LDA on r2SCAN+rVV10 geometries run on a free-standing (101) film of 6 cation layers cut from anatase (I41/amd) TiO2, 2×1 cell, bare, doped with 1 La for Ti and 1 F for O per 39 Å² cell, dopants in the outermost cation layer (remark: not checked against measurements) finished: solution energy (taking up hexagonal La2O3 and HF and giving off rutile TiO2 and H2O) = -0.943 eV per La, E_vac offset change vs. undoped film (dopant-side face − far face) = -1.93 eV
PBEsol on r2SCAN+rVV10 geometries run on free-standing (100) slab of polar orthorhombic (Pca21) HfO2 with 6 cation layers, polar axis c, 1×2 cell, bare, doped with 1 La for Hf and 1 F for O per 51 Å² cell, dopants in the outermost cation layer (remark: not checked against measurements; the doped film is only metastable) finished: E_sol(La), hexagonal La2O3 and HF consumed, monoclinic HfO2 and H2O released = -2.433 eV per La, E_vac offset change vs. undoped film (dopant-side face − far face) = -0.98 eV